| Compound | Space group | Method | Remark | Computed extent of unoccupied surface states into the band gap [eV] | Computed band gap narrowing due to occupied surface states [eV] | Computed total extent of surface states into the band gap [eV] |
|---|---|---|---|---|---|---|
| monoclinic Be2Te3Zn | Cc, No. 9 | a search for surface states (r²SCAN) | may differ on a face or cut of like energy | 0.23 | 0.00 | 0.23 |
| tetragonal CuFSeSr | P4/nmm, No. 129 | a search for surface states (r²SCAN) | - | 0.06 | 0.30 | 0.36 |